Computed values

[HSE06 hybrid DFT] YZn2Ge2 [Cmcm], (001)-oriented surface, 6.0 Å film: electronic DOS in a window of about ±0.2 eV centered on the Fermi energy = 0.447 states/eV per atom